Computed values

When (CH3)2NNH2 on Co(0001) is calculated with rev-vdW-DF2 (remark: this method missed its lab check), the adsorption energy (negative if bound) is -1.32 eV and the formation energy (against CH4(g), NH3(g) and H2(g)) is 2.08 eV.

We ran optB88-vdW//rev-vdW-DF2 on Ni(CH2CHCH2)2 on Si-precovered (15.6 nm⁻²), Si-terminated NiSi2(111) (1.15 nm² cell) (remark: the same calculation in rev-vdW-DF2 missed its lab check on clean surfaces) and found that its adsorption energy (negative if bound) is -2.09 eV and its change in adsorption energy from the clean surface (positive if weaker) is 0.90 eV.

We ran RPBE//rev-vdW-DF2 on atomic Cl adsorbed on Ni-terminated δ-Ni2Si(100) (axes b < a < c) precovered with 7.6 CH3 per nm² (1.05 nm² cell) (remark: the same calculation in rev-vdW-DF2 missed its lab check on clean surfaces; the layer rearranges into a higher form than its reference, and a lower one may exist; the search may have missed a lower arrangement of the layer) and found that its adsorption energy (negative if bound) is -1.75 eV and its change in adsorption energy from the clean surface (positive if weaker) is 1.33 eV.

When HI adsorbed on Si-terminated Mo3Si(110) precovered with 6.7 I per nm² (1.35 nm² cell) is calculated with rev-vdW-DF2 (remark: this method missed its lab check on clean surfaces), the adsorption energy (negative if bound) is -0.28 eV.